Simulation summary

- trigonal In3B3As4Sb2 (space group P3m1): DFT (PBEsol) R at 589 nm 37.27 %, n at 589 nm 3.593, 589 nm extinction coefficient 1.347, n at 193 nm 1.010, 193 nm extinction coefficient 2.524
- monoclinic ordered In0.6Sc0.4N (space group C2/m): PET-OMAD-S (machine-learned potential) softest optical mode frequency at q = 0 (negative if unstable) 113.9 1/cm
- Pd5Au2Cu (space group I4/mmm), +0.75% uniaxial strain along [100]: DFT (r2SCAN) N(E) within ~0.2 eV of EF 0.897 states/eV per atom, elastic strain energy 0.410 meV per atom, σ_uniaxial (tensile > 0) 1.025 GPa
- CSe2 (space group Pa-3): r2SCAN+rVV10 relative total energy (Pbcn phase taken as zero) -6.01 meV per atom